DFT results

Ni2Pt2GeSi3 (Pm), 1 + 1 superlattice by r²SCAN (remark: doubtful: it includes the strain energy of another functional's geometry) -> E_f -0.53 eV per atom
ordered Na0.5Li0.5BiTe2 (I-4m2), periodic 1/1 multilayer by RPBE+D3 (remark: doubtful: it includes the strain energy of another functional's geometry) -> E_f -0.52 eV per atom
ordered NaAgTe0.5Se0.5 (P4mm), periodic 1/1 multilayer by GGA-PBEsol -> E_f -0.55 eV per atom
MnCuCdIn (P4mm) by GGA-PBEsol -> E_f 0.17 eV per atom
PtPdGe2 (Pmn21) by GGA-PBE -> E_f -0.47 eV per atom
CsSnClBr2 (Pmmm) by AM05 -> E_f -1.44 eV per atom
Fe2CoNi2 (Cm) by MACE-MPA-0 (machine-learned potential) -> E_f 0.00 eV per atom
ordered Al0.5In0.5BSb2 (P-4m2), periodic 1/1 multilayer by MACE-MPA-0 (machine-learned potential) (remark: doubtful: it relaxed to a cell whose proportions differ from the given one's by over 8%) -> E_f 0.26 eV per atom
ordered Mg0.5Zn0.5SnSe2 (Pm), periodic 1/1 multilayer by GGA-PBE (remark: doubtful: it includes the strain energy of another functional's geometry) -> E_f -0.58 eV per atom
FeCoPtNi (R3m) by PET-OMat-S (machine-learned potential) -> E_f 0.00 eV per atom
AlGaNP (Pm), periodic 3/3 multilayer by LDA (remark: doubtful: it includes the strain energy of another functional's geometry) -> E_f -0.64 eV per atom
VCrS4 (P2221), periodic 2/2 multilayer by MACE-MPA-0 (machine-learned potential) -> E_f -0.50 eV per atom
molybdenum(IV) selenide, two-dimensional (2D) nanosheet by PBE+D3(BJ) -> E_f -0.58 eV per atom
CsSnBrCl2 perovskite (P4/mmm) by LAK (remark: doubtful: it includes the strain energy of another functional's geometry) -> E_f -1.61 eV per atom
NiPd (P4/mmm), periodic 3/3 multilayer by GGA-PBEsol -> E_f 0.03 eV per atom
Mn2Cd2AsPI2 (P3m1), 2 + 2 superlattice by GGA-PBEsol (remark: doubtful: it includes the strain energy of another functional's geometry) -> E_f -0.08 eV per atom
ZrSnS4 (C2/m) by r2SCAN+rVV10 (remark: doubtful: it includes the strain energy of another functional's geometry) -> E_f -1.16 eV per atom
Zr3Hg (Pm-3n) by GGA-PBEsol -> E_f -0.27 eV per atom
ZnSnSbAs (I212121), 1 + 1 superlattice by r²SCAN -> E_f -0.16 eV per atom
HfTiCN (P3m1) by vdW-DF-cx -> E_f -1.41 eV per atom
CuPt-ordered Ga0.5Al0.5As by GGA-PBEsol (remark: doubtful: it includes the strain energy of another functional's geometry) -> E_f -0.36 eV per atom
GdScO3 (P3m1), 1 + 1 superlattice by MACE-MPA-0 (machine-learned potential) -> E_f -3.55 eV per atom
ordered ScTa0.5Nb0.5O4 (Cmmm), periodic 1/1 multilayer by r²SCAN -> E_f -3.37 eV per atom
HfSnCl8 (P2), periodic 1/1 multilayer by PET-OMAD-S+D3(BJ) (machine-learned potential) -> E_f -1.48 eV per atom
BaPd2As2 (C2/m) by revPBE (remark: doubtful: it includes the strain energy of another functional's geometry) -> E_f -0.69 eV per atom
SnPbGe2P2As2 (Cm), periodic 1/1 multilayer by GGA-PBE (remark: doubtful: it includes the strain energy of another functional's geometry) -> E_f 0.08 eV per atom
chromium diselenide, two-dimensional (2D) nanosheet by PET-OMat-S (machine-learned potential) (remark: doubtful: it includes the strain energy of another functional's geometry) -> E_f -0.44 eV per atom
Ba2CuO2Te (P4/mmm) by GGA-PBE -> E_f -1.68 eV per atom
Sr2CuO2Br (R-3m) by LDA -> E_f -2.35 eV per atom
Zr2TaTiSi4 (Pm), 2 + 2 superlattice by r²SCAN (remark: doubtful: it includes the strain energy of another functional's geometry) -> E_f -0.79 eV per atom
Cu2AgIn (P4/mmm) by r²SCAN (remark: doubtful: it includes the strain energy of another functional's geometry) -> E_f 0.04 eV per atom
Au2Ni2Pd2InGe (P3m1), periodic 1/1 multilayer by PET-OMat-S (machine-learned potential) -> E_f 0.06 eV per atom